First-principles data

Ni2Sc8N8H (C2/m) was studied in DFT-r2SCAN, where its density equals 4.69 g/cm³, its energy above competing phases equals 51 meV/atom, its cohesive energy equals 6.11 eV/atom and its states at Fermi level equals 0.10 per eV per atom.
Within DFT-r2SCAN, ZrOsTe (F-43m) is found to have a density of 10.73 g/cm³ and a cohesive energy of 5.91 eV/atom.
Within DFT-r2SCAN, Be12Si8BAsO24 (P-43m) is found to have a density of 3.05 g/cm³ and a cohesive energy of 6.19 eV/atom.
Within DFT-r2SCAN, PdB5P7O26 (P2) is found to have a density of 2.98 g/cm³, an energy above competing phases of 47 meV/atom and a cohesive energy of 5.69 eV/atom.
TiTa4Fe6Sb5 (I-4) was studied in DFT-r2SCAN, where its density equals 10.81 g/cm³, its energy above competing phases equals 82 meV/atom, its cohesive energy equals 4.96 eV/atom and its states at Fermi level equals 0.11 per eV per atom.
RbBeP (P63/mmc) was studied in r2SCAN+rVV10, where its density equals 3.13 g/cm³, its energy above competing phases equals 76 meV/atom and its cohesive energy equals 3.27 eV/atom.
Y11Fe12C18 (I-43m) was studied in DFT-r2SCAN, where its density equals 5.93 g/cm³, its energy above competing phases equals 37 meV/atom, its cohesive energy equals 6.10 eV/atom and its states at Fermi level equals 0.28 per eV per atom.
BaBiCuSe3 (Pnma) was studied in DFT-r2SCAN, where its density equals 6.62 g/cm³, its energy above competing phases equals 9 meV/atom and its cohesive energy equals 3.66 eV/atom.
TiNF (titanium nitride fluoride) (Pmmn) was studied in r2SCAN+rVV10, where its density equals 3.94 g/cm³, its energy above competing phases equals 60 meV/atom and its cohesive energy equals 6.05 eV/atom.
Within r2SCAN+U, Mg4NiO5 (R-3m) is found to have a density of 4.22 g/cm³ and an energy above competing phases of 10 meV/atom.
Within DFT-r2SCAN, VF2 (vanadium(II) fluoride) (P42/mnm) is found to have a density of 3.98 g/cm³, an energy above competing phases of -114 meV/atom and a cohesive energy of 5.19 eV/atom. In experiments on VF2 (P42/mnm), the density is 3960 kg/m³ (tetragonal).
Within DFT-r2SCAN, RaAg (Cmcm) is found to have a density of 7.05 g/cm³, an energy above competing phases of -10 meV/atom, a cohesive energy of 2.36 eV/atom and a states at Fermi level of 0.66 per eV per atom.
Within DFT-r2SCAN, Ga3AlO6 (Cm) is found to have a density of 5.41 g/cm³, an energy above competing phases of 7 meV/atom and a cohesive energy of 5.27 eV/atom.
Within r2SCAN+rVV10, Ho3AsSeS (C2/m) is found to have a density of 8.43 g/cm³, an energy above competing phases of 11 meV/atom and a states at Fermi level of 0.35 per eV per atom.
Within DFT-r2SCAN, pyrite-type manganese diselenide (Pa-3) is found to have a density of 5.38 g/cm³, an energy above competing phases of 47 meV/atom and a cohesive energy of 3.39 eV/atom.
In4SeS3 (Pmn21) was studied in r2SCAN+rVV10, where its density equals 4.36 g/cm³, its energy above competing phases equals 143 meV/atom and its cohesive energy equals 3.36 eV/atom.